Relaxed structures from a DFT study of In on Al's site at the Al core of the 90° Shockley partial in AlAs (F-43m)

They can include metastable forms and reference structures, such as a clean host or a free molecule. Learned potentials proposed many of the starting structures, and made any amorphous part.

The defect in the dipole's cell (Al287As288In, charge +2), relaxed in r2SCAN:
576
Lattice="19.6482 -19.728 0.0167 22.0094 19.728 -0.0284 0 0 16.0645" pbc="T T T"
As 20.437 -16.854 0.013
Al 22.731 -16.018 0.02
As 15.68 -13.562 0.011
As 22.631 -13.559 0.01
Al 18.006 -12.737 0.011
As 10.989 -10.272 0.022
As 17.978 -10.273 0.005
Al 20.301 -9.454 0.004
As 27.228 -6.992 -0.001
Al 29.538 -6.211 0.019
Al 8.623 -6.124 0.015
As 8.545 -3.652 0.018
As 29.606 -3.745 0.013
Al 3.819 -2.866 0.015
Al 1.1 0.419 0.018
As 35.475 2.83 0.009
Al 37.8 3.705 -0.013
As 30.651 6.115 0.038
As 16.732 6.187 -0.003
As 23.635 6.176 -0.005
Al 19.044 6.995 -0.006
Al 25.968 6.993 0.002
Al 32.989 6.966 0.004
As 12.157 9.431 -0.009
As 19.061 9.446 0.002
As 26.004 9.457 -0.001
Al 14.46 10.225 0.025
Al 21.365 10.279 -0.006
Al 28.332 10.282 0.012
As 21.325 12.739 -0.009
As 28.31 12.754 -0.004
Al 16.723 13.484 -0.005
Al 23.633 13.565 -0.012
As 23.518 16.025 -0.023
Al 18.886 16.828 -0.023
As 3.443 -0.419 0.085
Al 8.04 0.436 0.072
Al 30.637 3.634 0.097
As 14.431 12.667 0.072
Al 31.923 -3.018 0.228
As 32.479 -0.611 0.742
As 34.78 -0.618 1.749
As 12.253 -3.628 1.905
As 28.854 -0.472 1.937
Al 24.377 0.432 1.925
As 16.979 -16.846 2.014
Al 19.29 -16.015 2.02
As 19.174 -13.559 2.017
As 26.06 -13.515 1.998
Al 14.479 -12.77 2.02
Al 21.482 -12.735 2.017
As 14.477 -10.286 2.014
As 21.451 -10.277 2.009
As 28.331 -10.252 2.003
Al 16.813 -9.459 2.015
Al 30.65 -9.513 2.009
Al 9.825 -9.416 2.035
Al 23.756 -9.446 2.011
As 30.643 -7.083 2.013
As 16.859 -6.986 2.015
As 23.79 -6.99 2.004
As 9.835 -6.92 2.025
Al 19.198 -6.17 2.007
Al 26.097 -6.179 2.003
Al 12.19 -6.114 1.97
As 5.042 -3.665 2.03
As 19.335 -3.704 2.006
As 26.198 -3.718 1.994
Al 35.152 -3.049 2.016
Al 14.67 -2.882 1.968
Al 21.677 -2.864 1.994
Al 28.505 -2.931 2.012
As 15.107 -0.423 2.009
As 22.023 -0.413 1.974
Al 17.483 0.423 1.99
Al 39.322 0.431 1.97
Al 10.992 0.646 1.959
As 4.23 2.876 2.006
As 17.741 2.872 1.995
As 24.693 2.88 1.984
As 10.908 3.039 1.999
Al 34.199 3.583 2.02
Al 20.066 3.708 1.994
Al 27.062 3.683 1.997
Al 6.483 3.772 1.98
Al 13.229 3.784 2.037
As 34.149 6.079 2.002
As 13.281 6.213 2.003
As 20.171 6.163 2.003
As 27.14 6.151 2.005
Al 8.695 7.046 1.976
Al 15.596 6.984 2.014
Al 22.486 7.002 2.002
Al 29.486 6.958 2.049
As 15.607 9.425 2.029
As 29.512 9.444 2.021
As 22.522 9.462 2.004
Al 17.906 10.249 2.012
Al 24.841 10.291 2.005
As 17.867 12.702 2.013
As 24.815 12.757 2
Al 20.158 13.545 2
Al 27.136 13.594 2.005
As 20.04 16.004 1.986
Al 22.327 16.847 1.983
As 21.993 19.302 1.988
Al 32.935 -6.304 2.121
Al 7.366 -2.793 2.058
Al 4.65 0.435 2.057
As 7.055 -0.333 2.172
As 31.766 2.783 2.152
As 32.892 -3.87 2.264
Al 31.083 0.413 2.475
As 11.841 -0.467 3.909
As 38.117 -0.426 3.919
Al 27.706 0.419 3.891
Al 35.739 0.415 3.885
As 20.443 -16.852 4.026
Al 22.739 -16.019 4.034
As 15.678 -13.572 4.022
As 22.627 -13.565 4.025
Al 18.004 -12.745 4.022
Al 24.919 -12.734 4.024
As 10.991 -10.284 4.035
As 17.981 -10.282 4.018
As 24.882 -10.285 4.017
Al 20.302 -9.459 4.016
Al 27.18 -9.48 4.015
Al 13.319 -9.425 4.019
As 20.346 -6.997 4.01
As 27.183 -7.044 4.014
As 13.343 -6.934 4.005
Al 29.5 -6.335 4.021
Al 22.661 -6.164 4.009
Al 15.698 -6.136 4.016
Al 8.678 -6.037 4.04
As 29.492 -3.916 4.004
As 36.286 -3.774 4.046
As 15.799 -3.655 4.018
As 22.79 -3.704 4
As 8.697 -3.512 4.048
Al 3.795 -2.871 4.027
Al 11.167 -2.857 3.974
Al 18.188 -2.867 4.006
Al 25.108 -2.875 3.997
As 3.457 -0.418 4.018
As 18.527 -0.415 4.028
As 25.404 -0.42 3.965
Al 1.128 0.423 3.998
Al 20.897 0.425 3.992
As 28.214 2.841 4.027
As 14.334 2.891 4.004
As 21.198 2.875 3.996
As 35.453 2.856 4.007
As 7.544 3.031 4.024
Al 16.643 3.709 4.015
Al 23.536 3.712 3.992
Al 37.796 3.696 3.986
As 16.721 6.157 4.019
As 23.645 6.175 4.004
As 9.841 6.289 3.988
Al 12.152 7.03 4.015
Al 19.03 6.98 4.012
Al 25.977 7 4.01
Al 32.991 6.952 4.018
As 19.055 9.433 4.015
As 12.151 9.46 4.014
As 26.02 9.472 4.01
Al 14.466 10.213 4.045
Al 21.358 10.272 4.012
Al 28.352 10.311 4.021
As 21.318 12.731 4.007
As 28.356 12.8 4.01
Al 16.724 13.498 4.029
Al 23.624 13.559 4.004
As 23.503 16.017 3.993
Al 18.883 16.849 3.984
Al 14.105 0.452 4.072
Al 30.624 3.626 4.148
Al 9.812 3.868 4.052
As 30.647 6.107 4.08
As 14.449 12.646 4.087
Al 31.704 -3.043 4.267
Al 8.036 0.638 4.277
As 31.191 -0.624 4.8
Al 10.338 0.623 5.484
As 28.879 -0.617 5.773
As 34.811 -0.482 5.927
Al 39.302 0.419 5.935
As 16.957 -16.856 6.025
Al 19.276 -16.027 6.032
As 19.163 -13.568 6.033
As 26.054 -13.513 6.049
Al 14.516 -12.736 6.032
Al 21.474 -12.744 6.034
As 14.497 -10.267 6.02
As 21.442 -10.285 6.028
As 28.331 -10.252 6.028
Al 23.746 -9.455 6.023
Al 30.646 -9.495 6.043
Al 9.829 -9.42 6.043
Al 16.827 -9.448 6.022
As 30.642 -7.059 6.049
As 16.871 -6.981 6.01
As 23.774 -7.002 6.02
As 9.841 -6.925 6.042
Al 19.206 -6.166 6.014
Al 26.081 -6.205 6.022
Al 12.191 -6.098 6.034
As 26.158 -3.755 6.015
As 5.005 -3.704 6.027
As 19.342 -3.705 6.003
As 12.255 -3.605 6.05
Al 28.468 -3.036 6
Al 21.681 -2.865 6.006
Al 35.128 -2.946 6.035
Al 7.313 -2.817 6.042
As 22.025 -0.416 5.991
Al 24.35 0.444 5.984
As 4.206 2.877 6.037
As 17.755 2.866 6.015
As 24.676 2.89 6.007
As 10.971 2.956 5.977
Al 20.072 3.702 6.008
Al 27.032 3.705 6.011
Al 13.256 3.758 6.016
As 13.288 6.198 6.006
As 20.174 6.16 6.016
As 27.131 6.167 6.024
As 34.197 6.156 6.025
Al 8.697 7.039 6.011
Al 15.596 6.984 6.032
Al 22.489 6.993 6.013
As 22.519 9.453 6.017
As 29.509 9.458 6.035
Al 17.911 10.242 6.025
Al 24.837 10.276 6.018
As 17.879 12.69 6.025
As 24.801 12.738 6.011
Al 20.161 13.553 6.013
Al 27.119 13.566 6.013
As 20.04 16.016 5.996
Al 22.328 16.855 5.998
As 22.007 19.314 5.972
Al 32.944 -6.297 6.108
Al 14.667 -2.814 6.054
As 6.759 -0.408 6.104
Al 4.476 0.42 6.066
Al 17.4 0.421 6.056
Al 34.276 3.693 6.051
Al 6.465 3.77 6.058
Al 29.474 6.979 6.063
As 15.61 9.426 6.05
As 32.91 -3.858 6.194
As 15.022 -0.363 6.163
As 31.944 2.832 6.172
Al 32.598 0.455 6.488
As 10.186 -0.426 7.729
As 25.558 -0.413 7.935
Al 27.944 0.424 7.906
Al 35.968 0.396 7.888
As 20.426 -16.856 8.045
As 15.681 -13.564 8.045
As 22.625 -13.559 8.044
Al 18.006 -12.739 8.043
Al 24.908 -12.69 8.04
As 17.979 -10.274 8.036
As 24.893 -10.243 8.035
Al 13.328 -9.453 8.032
Al 20.301 -9.453 8.036
Al 27.198 -9.434 8.03
As 13.377 -6.982 8.009
As 20.342 -6.989 8.028
As 27.226 -6.984 8.033
Al 15.721 -6.163 8.023
Al 22.66 -6.159 8.028
As 36.28 -3.796 8.023
As 15.858 -3.702 8.013
As 22.794 -3.694 8.018
As 29.606 -3.743 8.046
Al 3.809 -2.87 8.045
Al 18.22 -2.876 8.017
Al 25.117 -2.858 8.016
Al 10.83 -2.813 7.951
As 18.611 -0.435 7.993
As 38.273 -0.435 7.979
Al 1.094 0.416 8.045
Al 20.923 0.428 7.993
As 35.475 2.829 8.042
As 7.622 2.886 8.028
As 21.205 2.878 8.016
As 28.242 2.862 7.999
As 14.417 3.025 8.017
Al 23.534 3.719 8.017
Al 37.801 3.703 8.02
Al 9.872 3.782 7.994
Al 16.701 3.773 8.023
As 9.849 6.222 7.998
As 16.76 6.209 8.035
As 23.638 6.175 8.025
Al 12.153 7.001 8.016
Al 19.058 7.012 8.028
Al 25.968 6.989 8.033
Al 32.989 6.963 8.036
As 12.153 9.434 8.022
As 19.07 9.459 8.035
As 26 9.452 8.031
Al 21.371 10.286 8.026
Al 28.327 10.272 8.044
As 21.325 12.744 8.023
As 28.297 12.738 8.027
Al 16.723 13.485 8.027
Al 23.631 13.565 8.02
As 23.511 16.024 8.009
Al 18.888 16.829 8.009
Al 22.718 -16.019 8.053
As 10.99 -10.276 8.055
Al 29.538 -6.209 8.051
Al 8.607 -6.144 8.051
As 8.513 -3.684 8.052
As 3.432 -0.423 8.099
Al 7.906 0.416 8.087
Al 30.636 3.633 8.129
As 30.651 6.114 8.069
Al 14.458 10.225 8.059
As 14.431 12.668 8.104
Al 13.991 0.627 8.24
Al 31.924 -3.017 8.26
As 32.48 -0.61 8.776
Al 11.672 0.609 9.358
As 34.781 -0.618 9.782
As 12.268 -3.62 9.878
As 16.978 -16.847 10.049
As 26.058 -13.517 10.029
As 14.477 -10.288 10.049
As 21.45 -10.276 10.043
As 28.33 -10.255 10.029
Al 16.814 -9.461 10.045
Al 30.648 -9.511 10.039
Al 23.753 -9.443 10.045
As 30.642 -7.08 10.045
As 16.862 -6.99 10.041
As 23.787 -6.986 10.037
Al 19.198 -6.169 10.038
Al 26.095 -6.175 10.038
Al 12.195 -6.1 9.978
As 19.339 -3.705 10.033
As 26.195 -3.714 10.027
Al 35.152 -3.049 10.049
Al 21.679 -2.861 10.024
Al 28.503 -2.929 10.044
Al 14.701 -2.826 9.996
As 28.849 -0.47 9.968
As 15.313 -0.429 10.019
As 22.044 -0.411 9.995
Al 17.58 0.417 10.019
Al 24.389 0.434 9.954
Al 39.33 0.43 10.007
As 4.216 2.871 10.039
As 10.975 2.923 9.979
As 17.783 2.875 10.024
As 24.698 2.882 10.017
Al 20.086 3.714 10.028
Al 27.065 3.685 10.03
Al 6.47 3.766 10.002
Al 13.232 3.812 9.992
As 34.149 6.078 10.036
As 13.296 6.241 10.035
As 20.185 6.169 10.034
As 27.141 6.152 10.038
Al 8.697 7.039 9.989
Al 15.607 6.999 10.04
Al 22.494 7.005 10.035
As 22.524 9.464 10.036
Al 17.912 10.259 10.043
Al 24.841 10.288 10.038
As 17.87 12.71 10.046
As 24.809 12.751 10.032
Al 20.161 13.55 10.033
Al 27.128 13.582 10.037
As 20.042 16.008 10.02
Al 22.328 16.849 10.018
As 22.005 19.305 10.029
Al 19.289 -16.016 10.056
As 19.172 -13.559 10.051
Al 14.479 -12.771 10.055
Al 21.481 -12.735 10.052
Al 9.827 -9.414 10.066
As 9.842 -6.921 10.053
As 5.025 -3.682 10.061
Al 7.347 -2.821 10.092
Al 4.604 0.424 10.089
Al 34.198 3.582 10.053
Al 29.487 6.958 10.081
As 15.614 9.438 10.061
As 29.514 9.444 10.053
Al 32.935 -6.303 10.153
As 6.973 -0.373 10.194
As 31.765 2.783 10.185
As 32.892 -3.869 10.297
Al 31.08 0.413 10.506
As 11.915 -0.483 11.603
Al 11.216 -2.813 11.944
Al 27.705 0.42 11.926
Al 35.74 0.416 11.918
As 24.882 -10.286 12.05
Al 27.182 -9.483 12.043
Al 13.317 -9.415 12.049
As 20.344 -6.995 12.044
As 27.183 -7.046 12.045
As 13.339 -6.921 12.028
Al 22.659 -6.161 12.043
Al 15.701 -6.147 12.042
As 29.491 -3.916 12.036
As 15.813 -3.676 12.036
As 22.788 -3.7 12.034
Al 18.2 -2.869 12.036
Al 25.106 -2.872 12.032
As 25.402 -0.417 12.003
As 38.119 -0.425 11.953
Al 1.137 0.422 12.049
Al 14.138 0.42 11.958
Al 20.96 0.426 12.033
As 14.34 2.88 11.978
As 21.213 2.88 12.036
As 35.453 2.857 12.041
As 7.563 3.027 12.036
Al 16.64 3.704 12.015
Al 23.545 3.717 12.03
Al 37.796 3.697 12.022
Al 9.856 3.838 11.978
As 16.729 6.157 12.043
As 23.651 6.179 12.039
As 9.846 6.269 11.989
Al 12.151 7.038 12.029
Al 19.035 6.982 12.038
Al 25.981 7.003 12.043
As 19.058 9.435 12.046
As 12.149 9.467 12.046
As 26.024 9.475 12.043
Al 21.361 10.273 12.043
As 21.319 12.732 12.04
As 28.362 12.804 12.039
Al 23.625 13.559 12.038
As 23.503 16.017 12.028
Al 18.884 16.85 12.018
As 20.444 -16.854 12.063
Al 22.74 -16.022 12.069
As 15.678 -13.571 12.057
As 22.628 -13.567 12.06
Al 18.004 -12.744 12.056
Al 24.921 -12.735 12.053
As 10.992 -10.281 12.068
As 17.98 -10.281 12.051
Al 20.301 -9.457 12.05
Al 29.499 -6.335 12.053
Al 8.685 -6.024 12.062
As 36.287 -3.772 12.079
As 8.723 -3.5 12.064
Al 3.797 -2.876 12.062
As 3.47 -0.42 12.085
As 18.628 -0.427 12.051
As 28.214 2.842 12.061
As 30.648 6.109 12.113
Al 32.991 6.955 12.051
Al 14.466 10.217 12.074
Al 28.355 10.315 12.053
As 14.45 12.649 12.12
Al 16.725 13.501 12.062
Al 30.623 3.627 12.181
Al 31.703 -3.043 12.299
Al 7.892 0.613 12.266
As 31.189 -0.624 12.832
In 10.324 0.629 13.307
As 28.878 -0.617 13.807
Al 13.259 3.789 13.949
As 16.869 -6.982 14.045
As 26.157 -3.757 14.048
As 19.343 -3.706 14.04
Al 28.467 -3.037 14.033
Al 21.684 -2.865 14.044
As 34.808 -0.483 13.957
As 15.113 -0.43 14.033
Al 17.493 0.422 14.036
Al 24.359 0.445 14.032
Al 39.302 0.42 13.971
As 17.74 2.872 14.039
As 24.679 2.892 14.047
As 10.979 3.075 13.99
Al 20.069 3.705 14.039
Al 27.035 3.708 14.047
As 13.303 6.22 14.027
As 20.172 6.162 14.048
Al 8.707 7.027 14.019
Al 15.606 6.997 14.046
Al 22.489 6.995 14.046
As 24.806 12.741 14.044
Al 20.163 13.555 14.046
Al 27.126 13.569 14.043
As 20.042 16.016 14.029
Al 22.331 16.856 14.034
As 22.008 19.314 14.014
As 16.959 -16.855 14.06
Al 19.278 -16.026 14.067
As 19.165 -13.567 14.067
As 26.063 -13.518 14.077
Al 14.513 -12.73 14.065
Al 21.475 -12.743 14.066
As 14.493 -10.259 14.052
As 21.442 -10.284 14.06
As 28.336 -10.262 14.053
Al 23.747 -9.455 14.054
Al 30.647 -9.496 14.075
Al 9.83 -9.413 14.075
Al 16.826 -9.448 14.057
As 30.641 -7.06 14.083
As 23.774 -7.002 14.052
As 9.843 -6.915 14.069
Al 32.944 -6.297 14.14
Al 19.205 -6.168 14.05
Al 26.082 -6.208 14.054
Al 12.188 -6.078 14.056
As 5.019 -3.7 14.06
As 12.243 -3.576 14.07
Al 14.669 -2.88 14.067
Al 35.127 -2.946 14.068
Al 7.337 -2.832 14.058
As 22.037 -0.416 14.052
Al 4.508 0.42 14.135
As 4.223 2.875 14.069
Al 34.276 3.694 14.083
Al 6.483 3.767 14.071
As 27.133 6.17 14.058
As 34.197 6.158 14.058
Al 29.476 6.983 14.097
As 15.615 9.435 14.08
As 22.52 9.455 14.05
As 29.511 9.463 14.068
Al 17.916 10.246 14.055
Al 24.839 10.279 14.05
As 17.881 12.693 14.058
As 32.909 -3.858 14.227
As 6.81 -0.419 14.203
As 31.944 2.833 14.204
Al 32.596 0.455 14.519
As 10.497 -0.361 15.921
Al 27.946 0.423 15.942
Al 35.963 0.397 15.918
As 13.366 -6.964 16.043
Al 10.878 -2.813 16.038
As 18.571 -0.432 16.05
As 25.562 -0.415 15.979
As 38.266 -0.437 16.009
Al 20.904 0.427 16.042
Al 14.433 0.655 16.042
As 28.244 2.862 16.033
As 14.315 3.031 16.036
Al 9.85 3.83 15.994
As 9.847 6.254 16.038
Al 12.159 6.999 16.04
Al 24.915 -12.693 16.069
As 24.896 -10.246 16.064
Al 13.325 -9.442 16.065
Al 27.203 -9.443 16.059
As 20.342 -6.99 16.063
Al 15.718 -6.172 16.06
Al 22.661 -6.161 16.062
As 36.279 -3.798 16.055
As 15.854 -3.705 16.052
As 22.795 -3.697 16.055
Al 18.22 -2.883 16.052
Al 25.119 -2.861 16.05
As 7.633 2.888 16.057
As 21.192 2.877 16.051
Al 23.528 3.72 16.051
Al 16.673 3.75 16.051
